Computed values

Task: estimate the PBEsol result for tetragonal Ti4CoPd [P4/mmm, #123].
Answer: lowest zone-center optical phonon frequency (negative if imaginary) 110.4 cm⁻¹

Task: estimate the PET-OMat-S (machine-learned potential) result for tetragonal MoPt3Al2 [P4/mmm, #123] (on the lattice of MoRh3Al2).
Answer: lowest zone-center optical phonon frequency (negative if imaginary) 74.03 cm⁻¹

Q: What does HSE06 give for tetragonal NbPt [P4/mmm, #123] (on the lattice of NbRh)?
A: The lowest zone-center optical phonon frequency (negative if imaginary) is 169.5 cm⁻¹.

Task: estimate the PBEsol result for monoclinic Mg2Hf2AsP3 [Pm, #6] (at 6 GPa).
Answer: lowest zone-center optical phonon frequency (negative if imaginary) 56.42 cm⁻¹

Q: What does PBEsol give for tetragonal BaPbF4 [P4/mmm, #123]?
A: The lowest zone-center optical phonon frequency (negative if imaginary) is 50.13 cm⁻¹, the average ε_∞ is 2.881, the long-wavelength index of refraction (isotropic average) is 1.697 and the signed birefringence (n_ε − n_ω) is -0.022.

Task: estimate the PET-OMAD-S (machine-learned potential) result for trigonal MoTaNb2C2 [P3m1, #156].
Answer: lowest zone-center optical phonon frequency (negative if imaginary) 47.21 cm⁻¹

Q: What does r2SCAN give for stannite copper zinc germanium sulfide [I-42m, #121] (-1.5% biaxial strain in the (001) plane)?
A: The lowest zone-center optical phonon frequency (negative if imaginary) is 82.73 cm⁻¹.

Task: estimate the HSE06 result for tetragonal RhPdZnAl [P4mm, #99].
Answer: lowest zone-center optical phonon frequency (negative if imaginary) 122.7 cm⁻¹

Q: What does r2SCAN give for monoclinic MgCu2SnSe3Te [Cm, #8]?
A: The lowest zone-center optical phonon frequency (negative if imaginary) is 54.47 cm⁻¹.

Task: estimate the MACE-MPA-0 (machine-learned potential) result for cubic TaFeIrZn [F-43m, #216].
Answer: lowest zone-center optical phonon frequency (negative if imaginary) 148.3 cm⁻¹

Task: estimate the r2SCAN result for tetragonal SrRh2B2N [I4/mmm, #139] (at 10 GPa).
Answer: lowest zone-center optical phonon frequency (negative if imaginary) 138.3 cm⁻¹

Task: estimate the SG4 result for orthorhombic ZrHfGe2O8 [Immm, #71] (at 5 GPa).
Answer: lowest zone-center optical phonon frequency (negative if imaginary) -66.40 cm⁻¹

Task: estimate the PET-OMat-S (machine-learned potential) result for rhombohedral Ga7P2As2Sb3 [R3m, #160] (on the lattice of In7P2As2Sb3).
Answer: lowest zone-center optical phonon frequency (negative if imaginary) 28.14 cm⁻¹

Q: What does PBEsol give for rhombohedral In3Se2SF3 [R32, #155]?
A: The lowest zone-center optical phonon frequency (negative if imaginary) is -125.5 cm⁻¹.

Q: What does rVV10 give for trigonal Sn3S2Se4 [P-3m1, #164] (+4.5% biaxial strain in the (0001) plane, other dimensions held)?
A: The lowest zone-center optical phonon frequency (negative if imaginary) is 16.37 cm⁻¹.

Task: estimate the PBEsol result for tetragonal ordered Pd4Te0.5S0.5 [P-4, #81] (-2.4% biaxial strain in the (001) plane, other dimensions held).
Answer: lowest zone-center optical phonon frequency (negative if imaginary) 66.73 cm⁻¹

Q: What does r2SCAN give for Co6SiGe2 [P-62m] (remark: doubtful)?
A: The lowest zone-center optical phonon frequency (negative if imaginary) is -190.4 cm⁻¹.

Task: estimate the PBEsol result for trigonal ordered ZnS0.5Se0.5 [P3m1, #156] (+0.5% biaxial strain in the (0001) plane).
Answer: lowest zone-center optical phonon frequency (negative if imaginary) 60.88 cm⁻¹, average lattice thermal conductivity at room temperature 16.34 W/(m K), in-plane (⊥ c) lattice thermal conductivity at room temperature 16.70 W/(m K), κ_ph ∥ c at room temperature 15.62 W/(m K) and average lattice thermal conductivity of the isotopically pure crystal at room temperature 17.12 W/(m K)

Q: What does PBEsol give for tetragonal WAl [P4/mmm, #123] (on the lattice of TiAl)?
A: The lowest zone-center optical phonon frequency (negative if imaginary) is 200.4 cm⁻¹.

Q: What does PBEsol give for hexagonal RuGa2Al6 [P-62m, #189]?
A: The lowest zone-center optical phonon frequency (negative if imaginary) is 92.53 cm⁻¹.

Q: What does PET-OMat-S (machine-learned potential) give for rhombohedral ordered MgSe0.5Te0.5 [R-3m, #166] (-0.5% uniaxial strain along [1-100])?
A: The lowest zone-center optical phonon frequency (negative if imaginary) is 71.05 cm⁻¹, the average lattice thermal conductivity at room temperature is 2.218 W/(m K), the in-plane (⊥ c) lattice thermal conductivity at room temperature is 2.125 W/(m K), the κ_ph ∥ c at room temperature is 2.402 W/(m K) and the average lattice thermal conductivity of the isotopically pure crystal at room temperature is 2.240 W/(m K).

Task: estimate the HSE06 result for orthorhombic SnSi2O6 [Ima2, #46].
Answer: lowest zone-center optical phonon frequency (negative if imaginary) -54.14 cm⁻¹

Q: What does r2SCAN give for tetragonal ordered Ga0.5Al0.5N [P4/mmm, #123]?
A: The lowest zone-center optical phonon frequency (negative if imaginary) is 237.9 cm⁻¹.

Task: estimate the PET-OMat-S (machine-learned potential) result for rhombohedral ordered Zr0.25Ti0.75S2 [R-3m, #166] (at 3 GPa).
Answer: lowest zone-center optical phonon frequency (negative if imaginary) -62.47 cm⁻¹

Task: estimate the LDA result for cubic BaSrAuAs [F-43m, #216].
Answer: lowest zone-center optical phonon frequency (negative if imaginary) 73.79 cm⁻¹

Q: What does r2SCAN give for orthorhombic Al4NP2As [Pmm2, #25] (+1% uniaxial strain along [001], other dimensions held)?
A: The lowest zone-center optical phonon frequency (negative if imaginary) is 104.8 cm⁻¹.

Q: What does rVV10 give for monoclinic CuSnSeS2 [C2/m, #12] (on the lattice of PdSnSeS2)?
A: The lowest zone-center optical phonon frequency (negative if imaginary) is 28.66 cm⁻¹.

Task: estimate the PBEsol result for TiMoC [R-3m].
Answer: lowest zone-center optical phonon frequency (negative if imaginary) 60.33 cm⁻¹

Q: What does PET-MAD-S 1.6 (machine-learned potential) give for tetragonal TiRh2Al [P4/mmm, #123] (remark: doubtful: it relaxed to a cell whose proportions differ from the given one's by over 8%)?
A: The lowest zone-center optical phonon frequency (negative if imaginary) is 104.9 cm⁻¹.

Q: What does PBEsol give for tetragonal CsLiZnS2 [I-4m2, #119]?
A: The lowest zone-center optical phonon frequency (negative if imaginary) is 64.07 cm⁻¹, the average lattice thermal conductivity at room temperature is 2.656 W/(m K), the in-plane (⊥ c) lattice thermal conductivity at room temperature is 3.217 W/(m K), the κ_ph ∥ c at room temperature is 1.536 W/(m K) and the average lattice thermal conductivity of the isotopically pure crystal at room temperature is 2.696 W/(m K).

Task: estimate the r2SCAN result for cubic Hf3SnO8 [P-43m, #215].
Answer: lowest zone-center optical phonon frequency (negative if imaginary) 113.2 cm⁻¹, average lattice thermal conductivity at room temperature 3.684 W/(m K) and average lattice thermal conductivity of the isotopically pure crystal at room temperature 3.689 W/(m K)

Task: estimate the HSE06 result for orthorhombic La2AlPb [Amm2, #38].
Answer: lowest zone-center optical phonon frequency (negative if imaginary) 76.58 cm⁻¹